Computed values

SiN(C(CH3)(NCH3))(CH3) adsorbed on Si-terminated CoSi2(111) by rev-vdW-DF2 → nearest surface Si distance from adsorbate N 1.89 Å, nearest surface Co distance from adsorbate Si 2.40 Å, nearest-neighbor distance from adsorbate Si to surface Si 2.41 Å, d_max(C-N) within the adsorbate 1.47 Å, C-C bond length of the adsorbed species 1.50 Å, intramolecular N–Si bond length of the adsorbed species 1.81 Å
Hf(NEtMe)4 adsorbed on bare NiSi(010), in the setting Pnma, whose b is the shortest axis, adsorbed as the whole molecule, 0.44 per square nanometre by vdW-DF2 (remark: the thin slab distorts; the surface is metastable, as it has a lower form) → minimum N-Si distance between adsorbate N and surface Si 2.08 Å